First-principles data

- a-Al2O3 (7.2 OH/nm²), N,N-dimethylaniline adsorbed, 1.11 nm² cell: r²SCAN+rVV10 (remark: one patch of a glass that a learned potential made; the slab has a lower form) shortest distance from the molecule's N to the surface's Al 2.21 Å, elongation of the molecule's most stretched N-C bond on adsorption 6 %, net Bader charge of the adsorbed molecule 0.04 e
- silver (Fm-3m, no. 225), adsorbed atomic Cl on the (111) surface, unreconstructed, with the A step (close-packed, with a square microfacet), on the vicinal (557) surface with terraces 14.1 Å wide, one Cl per 8.6 Å of step, with Cl at the step, bonded to 2 Ag of the step's edge: DFT (PBEsol) height above the unrelaxed step edge 1.62 Å, offset from the unrelaxed step edge towards the lower terrace 0.90 Å, shortest Cl-Ag distance 2.45 Å
- missing O atom with F added, near the boundary of amorphous SiO2 on amorphous InGaZnO4, 3.3 Å into the amorphous InGaZnO4 from interface 1: HISS (remark: one site in one model; includes a wider rearrangement of the stack; not checked against measurements) binding energy (positive if bound) relative to a free F atom (charge +1 before and after) 5.45 eV, binding energy (positive if bound) relative to a free F atom (Fermi level at the CBM of amorphous InGaZnO4) 5.06 eV
- Se on Sn's site in free-standing monolayer 1T-SnSe2: rev-vdW-DF2 (remark: one charge is never the lowest in HSE06 (negative U); such values missed their lab check) transition level above valence band (+1/0) -0.76 eV, transition level below conduction band (+1/0) 1.47 eV, transition level relative to the vacuum level (+1/0) -6.93 eV
- rhodium aluminide (Pm-3m, no. 221), randomly placed interstitial N atoms, 11.8 per 100 lattice sites: DFT (PBEsol) (remark: a cell changed shape, which a film might not allow; not fully relaxed) root-mean-square displacement of the atoms from their lattice sites 0.26 Å, largest principal strain against the perfect crystal at equal volume (in any cell, uncertain by up to 2 points) 5.8 %, mean number of Al neighbors of an interstitial 2.8, mean number of Rh neighbors of an interstitial 2.5
- first intermediate in the aqueous cleavage of the Si-N bond of Si(NH2)2F-NHSiH3 (a cluster model of silicon nitride) by F⁻, 2 further explicit waters, etchant at 1 mol/L, associative path; at this point: adduct: B3LYP-D4/C-PCM Si-N distance (bond to the leaving group) 1.758 Å, Si-O distance (new bond) 1.846 Å, angle between the new bond and the bond to the leaving group 89 degrees
- AlN2Ti (I4_1/amd, no. 141), Ni_{N} defect, an ordered alloy: DFT (r2SCAN) (remark: not checked against measurements) solution energy (against bulk Ni and N2) 7.34 eV
- reaction Al(Me-amd)(CH3)2* → Al(Me-amd)(CH3)* + CH3* on Ru(0001), Me-amd: N,N'-dimethylacetamidinate: optB88-vdW//rev-vdW-DF2 (remark: the same calculation in rev-vdW-DF2 missed its lab check) energy of the transition state relative to the gas-phase reactant -2.43 eV